Zn₃HgTe₄ (P4̄3m, #215) / Stillinger-Weber (force field) / V/N 29.6 Å^3/atom
CoNi₃Si₈ (C2/m, #12), point defect V_Si⁰ (site 1 of 4), 36-atom cell / LDA / density of states within about 0.4 eV of the Fermi energy 0.262 states/eV per atom
InGaS₃ (C2/m, #12), (100)-oriented surface, 8.0 Å film / PBEsol / specific surface energy 0.29 J m⁻²
rock-salt PbS (Fm-3m), (001) surface, 11.7 Å film / HSE06 / theoretical electronic band gap 1.65 eV; vs expt.: bulk PbS (cubic, Fm-3m): band gap 0.41 eV (298 K)